- Si_2O≡Si dangling bond near the Si(001)/HfO2 interface, 0.4 Å into the Si from interface 1, the upper (001) face of Si against HfO2, total charge +1, reaction: Si-H → bare Si + H in a nearby bond: r²SCAN + transition-state theory with a kT/h prefactor (remark: one path at one site in one model; the same calculation in HSE06 missed its lab check) log10 of the zero-point-corrected reverse rate per second (at 125 °C) 2.9, log10 of the zero-point-corrected reverse rate per second (at 400 °C) 7.2